First-principles data

the aqueous cleavage of the Si-O bond of Si(CH=CH2)(CH3)2-OSiH3 (a cluster model of a silylated oxide or low-k film) by HF (3 further explicit waters, etchant at 1 mol/L, associative path) was studied in ωB97M-V/SMD//B3LYP-D4 (remark: this method missed its lab check; the change with temperature is unreliable), where its activation free energy at 80 °C (largest rise from the reactants or any earlier minimum) equals 109.3 kJ/mol and its log₁₀(k_TST/s⁻¹) per bond (80 °C, [etchant] = 1 M) equals -3.3.